At the HSE06 on r2SCAN geometries level, a Ga atom (bonded to 4 O; 3.83 Å from the defect) at interstitial H (charge +1; as a hydroxyl; nearest metals In at 2.5 Å, Zn at 2.6 Å, Zn at 2.8 Å, Ga at 2.9 Å and Zn at 3.2 Å) in amorphous InGaZnO4 of low density (5.53 g/cm³) (remark: such values missed their lab check; a learned potential made the glass) shows a ⁷¹Ga QCC (C_Q) of -4.9 MHz.